Simulation summary

We ran r²SCAN on a (010)-oriented Y₂IrSi surface in Amm2 (d_slab = 10.3 Å) and found that its average nearest-neighbor distance is 2.668 Å, its slab thickness d between the centres of the outermost atoms is 8.443 Å and its shortest nearest-neighbor distance is 2.320 Å.
When a (001)-oriented ZrBi surface in P2₁3 (d_slab = 8.6 Å) is calculated with r²SCAN, the average nearest-neighbor distance is 2.963 Å, the slab thickness d between the centres of the outermost atoms is 7.451 Å and the shortest nearest-neighbor distance is 2.935 Å.